Calculated properties

## In-Zn-O in the amorphous phase (In:Zn at. ratio 1:5), O atom (bonded to 4 Zn at 1.91 to 2.03 Å), pristine structure from quench run 4
r²SCAN with semicore states results
remark: such values missed their lab check; a learned potential made the glass
¹⁷O C_Q: 2.69 MHz

## O vacancy near the interface of m-HfO2(001) on a-SiO2, 2.2 Å into the amorphous SiO2 from interface 1, total charge 0, reaction: among the atoms of Si-Si + NH3, a step that breaks Si-Si and N-H and forms Hf-O, Hf-N, Hf-O, Si-O and Si-H
r2SCAN meta-GGA results
remark: one path at one site in one model; a more direct path may be much lower; not checked against measurements
forward activation energy: 0.79 eV
reverse energy barrier: 3.05 eV

## monoclinic ZrO2 (P21/c), Ca on Zr's site next to N on O's site, charge +3, on the O site with 3 Zr at 2.05 to 2.16 Å
r2SCAN meta-GGA results
net atomic charge from Bader analysis for one Zr atom 3.0 Å from the center of the defect: 2.60 e
net atomic charge from Bader analysis for one O atom 3.2 Å from the center of the defect: -1.34 e
partial charge q from Bader analysis of one O atom 3.3 Å away from the defect center, the lower in signed value of 2 types there: -1.33 e
Bader charge of one O atom 3.3 Å from the defect center (higher value of the 2 types at that distance): -1.27 e
net atomic charge from Bader analysis for one O atom 3.4 Å from the center of the defect: -1.32 e
net atomic charge from Bader analysis for one Zr atom 3.5 Å from the center of the defect: 2.61 e

## monoclinic HfO2 (P21/c), Mg on Hf's site next to Ta on Hf's site, charge -2, spin 1/2, about C1 symmetry, nucleus: Ta with 7 O at 1.98 to 2.25 Å, part of the defect and with the most spin
HSE06 hybrid DFT results
remark: transition-metal guests' couplings missed their lab check; the orbital term is left out, and may be large; the isotropic part lacks core polarization; in a test radical the isotropic part was over 25% off the all-electron value
dipolar hyperfine coupling constant of ¹⁸¹Ta (T in A∥ = a_iso + 2T): -69.6 MHz

## Ga-Zn-O in the amorphous phase (Ga:Zn at. ratio 1:5), Zn atom (bonded to 4 O; 3.64 Å from the defect) at interstitial H (charge -1; as H on metal; nearest metals Zn at 1.6 Å, Zn at 1.6 Å, Zn at 2.8 Å, Zn at 2.9 Å and Zn at 3.2 Å)
r2SCAN meta-GGA results
remark: not checked against measurements; a learned potential made the glass; usually not the lowest form at this charge; includes a lasting rearrangement of the glass; without the cell's charged background, about 0.2 eV higher per unit of positive charge; with the core hole its sign may differ
initial-state Zn 1s core-level binding energy shift relative to the Zn average in the defect-free film: 0.43 eV
initial-state ΔBE(Zn 1s) vs. the same atom without the defect: 0.13 eV

## IrAl (Pm-3m), Zn_Al
RPBE on r²SCAN geometries results
remark: not checked against measurements
Zn impurity formation energy, referenced to bulk Zn and bulk Al: 0.90 eV

## 4H-silicon carbide (P63mc), Cl_C-Al_Si pair, lowest formation energy configuration for each q
r2SCAN meta-GGA results
remark: not checked against measurements
lowest eigenvalue of the elastic dipole tensor in charge state +2, with the Fermi level at the VBM (positive for lattice expansion): 7.2 eV
elastic dipole tensor, middle principal component, q = +2, EF at VBM, positive if the defect expands the lattice: 23.6 eV
largest elastic dipole eigenvalue at charge +2, Fermi energy at the valence-band maximum (positive if the lattice expands): 23.6 eV

## bare (1-102)-oriented α-Al2O3 substrate, ordered monolayer of the carboxylic acid C7H6O2 (R-COOH → RCOO* + H*, R = phenyl, H* on a surface anion), areal density 2.74 nm⁻², 2-molecule supercell
rev-vdW-DF2 results
remark: this kind of calculation missed its lab check; such tilts were far too large
average chain tilt angle with respect to the surface normal: 51 °

## hexagonal lanthanum oxide (P-3m1), Co_La, charge +2, spin 3, about Cs symmetry, nucleus: La with 7 O at 2.32 to 2.77 Å, 3.38 Å from the atom with the most spin, mean of 2 alike
PBEsol on HSE06 geometries results
remark: hardly checked against measurements for such a metal; a lower, rearranged state exists; not a gapped ground state in this method; the isotropic part lacks core polarization
A_iso(¹³⁹La): 5.19 MHz
anisotropic HF constant b of ¹³⁹La (defined by A∥ = a + 2b): 2.23 MHz

## GaF3(01-12) slab with one more GaF3 unit, reaction GaI* + F* + SiI4(g) → GaI2* + SiFI3(g) at the added Ga atom (originally bonded to 6 F), A = 2.01 nm² per surface cell
ωB97M-V//r²SCAN+rVV10 results
remark: not checked against measurements
reaction energy of the ligand's uptake: -0.92 eV

## bare rhodium (111) substrate, band of the skeletal bend at C bonded to Ni and O (mixed with the skeletal bend at Ni bonded to three C and three Rh; 2 modes per cell) at the reacting site after the step Ni(CO)4 → Ni(CO)3* + CO*, A_cell = 1.0 nm²
r²SCAN+rVV10 results
remark: not checked against measurements; the product may have lower forms
per-cell infrared absorption intensity for light polarized normal to the surface: 0.0 km/mol

## β-Si3N4 (0001) facet functionalized with OH at 6.0/nm² and NH at 6.0/nm², surface O atom (bonded to H and Si, and to Al of the adsorbate; donating an H bond to N; 0.1 Å below the adsorbate-free surface's top heavy atom) beside intact adsorbed AlMe2(OiPr), 0.67 nm⁻² coverage
HSE06 ΔSCF on r²SCAN+rVV10 geometries results
remark: its lab check passed, but had no case like this; the surface is metastable, as it has a lower form
EB(O 1s) (adsorbate-free surface E_vac = 0, calibrated to one experimental line): 538.32 eV